Simulation summary

| crystal | symmetry | case | method | combined contribution of all copper atoms to the net spin magnetisation [electrons] | combined contribution of all gallium atoms to the net spin magnetisation [electrons] | combined contribution of all oxygen atoms to the net spin magnetisation [electrons] | combined contribution of all zinc atoms to the net spin magnetisation [electrons] |
|---|---|---|---|---|---|---|---|
| wurtzite ZnO | P63mc | Cu on Zn's site next to Ga on Zn's site, charge +1, spin 1/2, about C1 symmetry | HSE06 | 0.79 | 0.00 | 0.20 | 0.01 |